Simulation summary

Crystal, Space group, Case, Method, Remark, Result
rhenium, "P6_3/mmc, hexagonal", "shear displacement of 1/3[1-100] across the (0001) slip plane, stretched by 3% perpendicular to the plane, with the work term for that constant stress included", LDA on r2SCAN geometries, "not checked against measurements; the crystal is soft or unstable, so it depends on the cell's height", unstable SFE with out-of-plane relaxation only 643 mJ/m²; GSFE at full slip (normal relaxation only) 203 mJ/m²
P2(ads) on Rh(211), -, -, RPBE//rev-vdW-DF2, "the same calculation in rev-vdW-DF2 missed its lab check; a pose with a barely broken bond is lower; some starts fell apart, so it may be short-lived", "formation energy (reference species: PH3(g), H2(g)) -3.35 eV"
4H-silicon carbide, "P6_3mc, hexagonal", "defect pair of Sc on the Si site and a Si-on-C antisite, 4H polytype, charge 0, C3v symmetry, local vibrational mode: the only one, 2-fold degenerate, in a phonon gap", HSE06 at r2SCAN's lattice, "its lab check passed, but had no case like this", vibrational frequency in the harmonic approximation 650 1/cm
one Mn atom on substrate-free monolayer 1H-WS2 with an isolated O_S point defect in the top S sublayer, -, "adsorption from the upper side, relaxed", r2SCAN+rVV10, -, Bader charge on the Mn atom 0.78 e; atomic moment of manganese by Hirshfeld analysis 5.24 μB; M_tot 5 μB; shortest Mn–O interatomic distance 2.09 Å; shortest Mn–S interatomic distance 2.64 Å; shortest Mn–W interatomic distance 3.08 Å
wurtzite AlN with Zr on 18.8% of the cation sites and compensating vacancies on 6.25% of the cation sites, -, "stress-free, one quasi-random Al36Zr9N48 cell", HSE06 on r2SCAN+rVV10 geometries, this method missed its lab check, computed bandgap energy (counting any defect levels) 3.52 eV
short-circuited Pt(111)/wurtzite Al0.67Sc0.33N(0001)/Pt(111) capacitor, -, "8 cation planes thick, ordered alloy with zigzag chains of the rarer cation, fcc Pt strained to fit the film, abrupt single-domain model, with Si in place of all the outermost cations at its top interface", TASK on r2SCAN+rVV10 geometries, not checked against measurements; an electrode reconstructed, "Φ_Bn(P↑) − Φ_Bn(P↓), averaged over both interfaces 0.13 eV"
monoclinic (P21/c) Hf0.5Zr0.5O2 with Si on 6.25% of the cation sites, -, "clamped to the polar phase's (111) plane at -2% biaxial strain, in its own lowest orientation, one quasi-random Hf15Zr15Si2O64 cell", r2SCAN+rVV10, the monoclinic phase is strongly distorted, "unit-cell volume per cation site 34.27 Å³; (σ_xx + σ_yy)/2 with z along the plane normal, tensile positive -1.3 GPa"
gas-phase reaction Al(CH3CH(CH2)CH3)2Cp → AlH(CH3CH(CH2)CH3)Cp + CH3C(CH2)CH3, -, -, rev-vdW-DF2//PBE0-D3(BJ), the same calculation in ωB97M-V missed its lab check on main-group barriers, activation enthalpy at 298 K (one step) 106.9 kJ mol⁻¹
unsupported 10-cation-layer slab model of the rutile (P42/mnm) TiO2 (001) surface, -, "2×2 cell, with 2 × (O replaced by 2 F) on each face per 84 Å² cell", one-shot HSE06 on r2SCAN+rVV10 orbitals and geometries, this method missed its lab check; the k-mesh can miss a band edge, ionization energy from the bulk VBM averaged over both surfaces 8.27 eV
the reaction HCl* + O* → OH* + Cl* on Si-terminated Mo3Si(110), -, -, harmonic transition-state theory on rev-vdW-DF2, this method missed its lab check on barriers; no saddle was found on the path, "log10(k_f/s⁻¹) at 200 °C, per site at unit coverages 13.0; log10(k_f/s⁻¹) at 300 °C, per site at unit coverages 13.1; log10(k_f/s⁻¹) at 400 °C, per site at unit coverages 13.1; 300 °C reverse rate constant per site at unit coverages, log10(k/s⁻¹) 6.0"
gaseous ZnMe(CH2Ph), -, name: (benzyl)(methyl)zinc, ωB97M-V//ωB97X-D3(BJ), -, "ΔE_relax (cation, neutral geometry → cation geometry) -0.35 eV"
gas-phase dissociative ionization e⁻ + Sn(OMe)3 → Sn(OMe)2⁺ (rearranged) + OCH3 + 2 e⁻, -, -, CCSD(T)//ωB97X-D3(BJ), not checked against measurements, thermodynamic threshold energy at 0 K 9.68 eV
pair of neutral K and Ga atoms in vacuum, -, "lowest electronic state found, interaction energy divided by the bare nuclear Coulomb repulsion", scalar-relativistic r2SCAN, not checked against measurements, screening function χ at an internuclear separation of 1.1 Å 0.00830; screening function χ at an internuclear separation of 1.2 Å 0.00611; screening function χ at an internuclear separation of 1.3 Å 0.00449; screening function χ at an internuclear separation of 1.4 Å 0.00332; screening function χ at an internuclear separation of 1.5 Å 0.00247; screening function χ at an internuclear separation of 1.6 Å 0.00185
unsupported (-111) nanosheet comprising 2 cationic layers of m-HfO2 (P21/c), -, uncovered surfaces, PBEsol on r2SCAN+rVV10 geometries, not checked against measurements, surface energy per unit area (mean of both faces) 1.15 J/m2; energy with respect to the bulk monoclinic (P21/c) phase 780.1 meV per cation; magnitude of the vacuum-level offset between the two faces 0.00 eV
amorphous Al2O3 surface with an OH density of 7.2 nm⁻², -, "MoCl5 adsorbed on a full inhibitor layer of bis(dimethylamino)dimethylsilane (bound by SiMe2(NMe2)2 + H* → SiC4H12N* + C2H7N; 1.8 per nm²), less one molecule per cell,, 1.11 nm² surface unit cell, gas-phase pressure of 10 Pa", transition-state theory on r2SCAN+rVV10, not checked against measurements; one patch of a glass that a learned potential made; the slab has a lower form; with estimated vibrations, "log10 θ_eq of the intact molecule at 400 °C, neglecting reactions -1.0"
SiCl2N(C(CH3)(NCH(CH3)2))(CH(CH3)2) adsorbed on a CoSi2(111) slab terminated by Si atoms, -, -, r2SCAN+rVV10//rev-vdW-DF2, the same calculation in rev-vdW-DF2 missed its lab check, "formation energy with respect to gaseous CH4, NH3, SiH4, HCl and H2 3.31 eV"